First-principles data

Calculations on FeMn$_3$Ca$_2$C$_4$ (space group C2) with DFT (PBEsol) yield a mean distance from Fe to its 4 nearest neighbours of 1.934 Å and a mean distance from Mn to its 4 nearest neighbours of 1.927 Å.